First-principles data

formula & case & functional & remark & common logarithm of the barrier-crossing frequency per free site, in s⁻¹, from the gas at 1 Torr and 400 °C & common logarithm of the barrier-crossing frequency per free site, in s⁻¹, from the gas at 1 Torr and 600 °C & common logarithm of the barrier-crossing frequency per free site, in s⁻¹, from the gas at 1 Torr and 800 °C & common logarithm of the barrier-crossing frequency per free site, in s⁻¹, from the gas at 1 Torr and 1000 °C & log10 k_ads→TS (k in s⁻¹) at 400 °C & log10 k_ads→TS (k in s⁻¹) at 600 °C \\
\hline
stepped silicon (001)-(2×1) surface, rebonded SB edge structure, all other surface sites capped by H & reaction GeH3SiH3(g) → GeH3* + SiH3* (dissociative adsorption) at two neighbouring rebonded atoms at a step's foot (bare Si and bare Si), surface supercell of 4.73 nm² & transition-state theory on r²SCAN+rVV10 & this method missed its lab check on barriers & 2.8 & 2.5 & 2.3 & 2.2 & 10.9 & 11.2 \\